First-principles data

According to r²SCAN, ordered Hf0.75Zr0.25O2 (P1) (for T = 600 K) has a phonon thermal conductivity of 4.8 W/(m·K), a lattice thermal conductivity without isotope scattering of 4.8 W/(m·K), a lattice thermal conductivity at a grain size of 100 nm of 3.7 W/(m·K), a thermal diffusivity of the lattice of 1.4 mm²/s, a volumetric heat capacity at constant volume of 3.42 MJ/(m³ K) and an anharmonic phonon line width in % of frequency (heat-capacity-weighted average) of 3.9.
At the r2SCAN+rVV10 and PBEsol+U level, Cu2MnSiTe4 (I-42m) shows a frequency ω of the strongest infrared-active mode of 326 cm⁻¹, a maximum IR mode intensity of 395 km/mol, a summed IR intensity ΣI_IR of 981 km/mol and a highest longitudinal-optic (LO) polar mode frequency of 355 cm⁻¹.